Computed values

slab of orthorhombic Hf$_{0.5}$Zr$_{0.5}$O$_{2}$ between the (001) faces of two tungsten electrodes, with a further 6.0 O atoms per square nanometre, Hf atom (bonded to 6 O at 2.01 to 2.15 Å; 3.1 Å into the orthorhombic Hf0.5Zr0.5O2 from the electrode's outer plane that the polarization points away from) in a stack | PBEsol ΔSCF on r2SCAN geometries (remark: atoms' shifts narrowly missed their lab check; one small model of the interface; the stack has a lower, rebuilt form; the shift's zero is unsure by a few tenths of an eV; the frozen core made Hf's shifts 21% too large in test molecules) | Hf 4f photoelectron peak shift in binding energy, zeroed at the mean line 3 to 5.5 Å into the orthorhombic Hf$_{0.5}$Zr$_{0.5}$O$_{2}$ from the metal -0.05 eV | initial-state part of the Hf 4f shift (relative to the mean line 3 to 5.5 Å from the metal in the orthorhombic Hf0.5Zr0.5O2) -0.01 eV | final-state (screening) part of the Hf 4f shift (relative to the mean line 3 to 5.5 Å from the metal in the orthorhombic Hf0.5Zr0.5O2) -0.04 eV
the reaction Rh(EtCp)(cod)* + H* → Rh(cod)* + EtCpH* on Rh(211), EtCpH: 1-ethylcyclopentadiene, cod: 1,5-cyclooctadiene | harmonic transition-state theory on optB88-vdW//rev-vdW-DF2 (remark: the same calculation in rev-vdW-DF2 missed its lab check on barriers; the barrier may be far too high, as the path may not begin at the reactant's lowest pose; only an estimate, as no saddle converged) | log10 of the forward rate constant in s⁻¹ at 200 °C, per site at unit coverages -0.4 | log10 of the forward rate constant in s⁻¹ at 300 °C, per site at unit coverages 2.2 | log10 of the forward rate constant in s⁻¹ at 400 °C, per site at unit coverages 4.1 | log10(k$_{rev}$/s⁻¹) at 300 °C, per site at unit coverages -10.2
(110) surface of silicon with every outermost atom terminated by a single hydrogen atom, etch step (*Si)SiCl3 + HCl(g) → *SiH + SiCl4(g) (HCl breaking the last Si-Si back bond; once the site has reacted with 2 HCl), 1.25 nm² cell | r2SCAN+rVV10 (remark: its k-points omit Γ, so the gap may be too wide; may include the relief of strain in an etched pit) | highest occupied eigenvalue of the reacted slab, referenced to the vacuum level, with no gas-phase products present -5.35 eV | lowest unoccupied eigenvalue of the reacted slab, referenced to the vacuum level, with no gas-phase products present -3.23 eV
wet-etch step in which liquid water breaks the SiF$_{2}$-Si bond on a Si(100)-like edge of the H-capped Si10 cage, 3 further explicit waters, in pure water, associative path | ωB97M-V/SMD//B3LYP-D4 (remark: this method missed its lab check; the change with temperature is unreliable) | ΔG‡(80 °C, largest rise from reactants or any earlier minimum) 62.8 kJ/mol | log₁₀(k$_{TST}$/s⁻¹) per bond (pure H₂O, 80 °C) 3.6 | ΔG‡(160 °C, largest rise from reactants or any earlier minimum) 76.4 kJ/mol | log₁₀(k$_{TST}$/s⁻¹) per bond (pure H₂O, 160 °C) 3.7
tetragonal polymorph of Hf$_{0.5}$Zr$_{0.5}$O$_{2}$ (P42/nmc) with silicon replacing 6.25% of the host cations, clamped to the polar phase's (001) plane at -1% biaxial strain, in its own lowest orientation, one quasi-random Hf15Zr15Si2O64 cell | DFT (r2SCAN) (remark: not checked against measurements; the tetragonal cell is distorted, and is tetragonal only on average) | direction-averaged optical permittivity 4.76
RuAl(100) slab with one Ir atom substituted at the Ru site 1.3 Å below its Al-terminated surface | rev-vdW-DF2 (remark: this method missed its lab check on pure metals; reference state: run without spin, though it may be magnetic) | segregation energy E$_{seg}$ with respect to the same type of site at a depth of 4.3 Å (negative if this site is favoured) 0.23 eV
amorphous InGaZnO4, O atom (bonded to 1 In and 3 Zn; 2.77 Å from the defect) at an O vacancy holding two H (charge 0; as one H on metal and a hydroxyl; the missing O was bonded to 3 In; nearest metals In at 2.0 Å, In at 2.1 Å, In at 2.3 Å, Zn at 3.0 Å and Zn at 3.2 Å) | DFT (r2SCAN) (remark: such values missed their lab check; a learned potential made the glass; it may ionize in a larger cell; includes a lasting rearrangement of the glass) | ¹⁷O QCC (C_Q) -1.38 MHz | EFG asymmetry parameter η 0.27
wurtzite GaN alloyed with Zn and Ti at 25% and 25% of the cation sites, respectively, stress-free, one quasi-random Ga24Zn12Ti12N48 cell, single domain | DFT (PBEsol) (remark: not checked against measurements) | e33 1.04 C/m2 | e31 -0.40 C/m2 | e15 -0.20 C/m2 | piezoelectric stress constant e$_{31}$,f of a clamped thin film -0.84 C/m2
GaN (P63mc), As on Ga's site at the I2 stacking fault on (0001), charge 0 | PBEsol on r2SCAN geometries (remark: not checked against measurements) | segregation energy at the site closest to the fault plane (negative = bound) -0.068 eV
Nb$_{2}$N (#162), Co diffusing interstitially | PBEsol on r2SCAN geometries (remark: not checked against measurements; a lower path may be missing) | barrier to migration parallel to the (001) plane 1.37 eV | upper-bound activation energy for migration in three dimensions 2.22 eV | transition-state solution energy of Co, highest saddle, vs. elemental bulk Co 4.67 eV
gaseous AsMe, name: methylarsenic | r2SCAN-D4//ωB97X-D3(BJ) | first adiabatic ionization energy 8.70 eV
hydroxylated MgO(111) substrate with 13.1 × 10¹⁴ bridging OH groups/cm², Al atom (bonded to 2 C and Cl, and to O of the surface) of intact adsorbed AlMe2Cl, coverage 1.09 per nm² | r2SCAN+rVV10 | r(Al-C) 1.98 Å | r(Al-Cl) 2.23 Å | r(Al_ads–O_surf) 1.86 Å | height z (z = 0 at the top heavy atom of the adsorbate-free surface) 2.2 Å
H$_{2}$* on (CH$_{3}$)$_{3}$CN-precovered Mo(110), 1.7 (CH$_{3}$)$_{3}$CN nm⁻², 1.75 nm² cell | r2SCAN+rVV10//rev-vdW-DF2 (remark: the same calculation in rev-vdW-DF2 missed its lab check on clean surfaces) | adsorption energy E$_{ads}$ (negative = bound) -0.48 eV
amorphous In-Ga oxide (In:Ga = 2:1), H atom (neighbours In at 1.95 Å (which has 5 O), In at 2.14 Å (4 O), In at 2.30 Å (6 O); nearest O at 2.41 and 2.57 Å) at an O vacancy holding two H (charge 0; as two H on metals; the missing O was bonded to 4 In; nearest metals In at 2.1 Å, In at 2.2 Å, In at 2.6 Å, In at 2.6 Å and In at 3.5 Å) | DFT (r2SCAN) (remark: such values missed their lab check, which had only other elements; a learned potential made the glass; the sign means little, as η is near 1) | ²H quadrupolar coupling constant (C_Q) 0.030 MHz | EFG asymmetry parameter η 0.97
surface reaction Al(Me-amd)(C$_{2}$H$_{5}$)(ads) → Al(Me-amd)(ads) + C$_{2}$H$_{5}$(ads) on Al$_{3}$Sc(111) (Al/Sc termination), Me-amd: N,N'-dimethylacetamidinate | r2SCAN+rVV10//rev-vdW-DF2 (remark: the same calculation in rev-vdW-DF2 missed its lab check) | activation barrier relative to the adsorbed reactant 1.05 eV
unsupported (110) nanosheet comprising 8 cationic layers of m-Hf$_{0.5}$Zr$_{0.5}$O$_{2}$ (P21/c), Hf and Zr in alternate planes, with 5 H2O taken up on each face per 38 Å² cell | PBEsol on r2SCAN+rVV10 geometries (remark: not checked against measurements) | E − E$_{ref}$ (ref.: bulk monoclinic P21/c with isolated H$_{2}$O at 0 K) -282.3 meV per cation | relative energy of the parent bulk polymorph, referenced to bulk monoclinic P21/c 0.1 meV per cation